Task: estimate the HSE06 hybrid DFT result for trigonal AgRuF6 in P-31c, #163.
Answer: length of lattice vector a 5.586 angstrom, cell parameter along the c axis 10.37 angstrom, theoretical density 3.825 g/cm3, ⟨d_NN⟩ 1.936 angstrom, shortest F nearest-neighbour distance 1.857 angstrom and longest center-to-vertex distance in the F coordination polyhedron 1.857 angstrom